Calculated properties

[PBE+D3] trigonal MgZnO2 (P3m1), point defect Va_Zn⁰, biaxial ε_∥ = -4.5% on (0001), 36 atoms/cell: theoretical largest energy gap near the Fermi level = 2.130 eV, theoretical E_LUMO − E_HOMO = 0.015 eV; vs experiment: Mg0.5Zn0.5O (alloy): band gap 4.5 eV (film, metastable solid solution)